Computed values

orthorhombic CdCu2Ca5 in #69 by HSE12s => density of states within about 0.4 eV of the Fermi energy 0.569 states/eV per atom
trigonal HfGa2CdO6 in #164, (11-20) facet, film 5.1 angstroms in thickness by SevenNet-0 (machine-learned potential) => surface energy σ 0.77 J/m²
monoclinic Ta2TiSe4 in #12, (110) facet, film 13.1 angstroms in thickness by DFT-HSE06 => net magnetic moment μ 0.21 μB per atom
tetragonal GaNaSe2 in #122 by DFT-r2SCAN => E_f -1.02 eV per atom
Ti2Ni9Sb in P4/mmm, Si substituting for Sb, 1 in 4 by DFT-PBEsol => energy of substitution -1.32 eV
rhombohedral Cr3Ti3Si2 in #155 by MACE-MPA-0 (machine-learned potential) => polycrystalline shear wave velocity 4.247 km/s, θ_D^el 596.2 K
Mg2Pb3S4Se in R-3m, (11-20) surface, 6.0 Å film by DFT-r2SCAN => surface energy σ 0.60 J/m²
rhombohedral ordered In0.8Ga0.2As0.2Sb0.8 in #160, (11-20) facet, film 4.5 angstroms in thickness by DFT-HSE06 => conduction band minimum below the vacuum level 3.56 eV
hexagonal Ag6La2Ca in #191, (10-10) facet, film 7.1 angstroms in thickness by DFT-r2SCAN => surface energy σ 1.02 J/m²
Heusler InPd2Dy by GAM => density of states within about 0.2 eV of the Fermi energy 3.189 states/eV per atom, average electron speed at the Fermi level 1.313 10⁵ m/s, spin polarization P close to the Fermi level -82.16 %, highest spin moment of any atom 4.466 μ_B
hexagonal AlCrLa3S7 in #173, neutral lanthanum-site vacancy, supercell size: 24 atoms by r2SCAN+rVV10 => calculated largest E_g near the Fermi energy 1.362 eV, calculated E_gap (HOMO-LUMO) 0.000 eV
VOs in Pm-3m by SCAN+rVV10 => density of states within about 0.4 eV of the Fermi energy 1.129 states/eV per atom
trigonal Bi2Hg in #164, (10-10) facet, film 11.7 angstroms in thickness by r2SCAN+D3(BJ)+SOC => surface energy σ 0.45 J/m²
Zn2SiO4 phase II, zinc-site calcium, 1 out of 8 by PET-OMAD-S (machine-learned potential) => energy of substitution -3.23 eV
CsBi2Br7 in P-1, Sn substituting for Bi (site 2 of 2), 1 in 8 by DFT-HSE06 => energy of substitution 0.66 eV
TaMo2 in P4/mmm by DFT-PBEsol (remark: without LO-TO splitting) => highest Γ-point phonon frequency 258 cm-1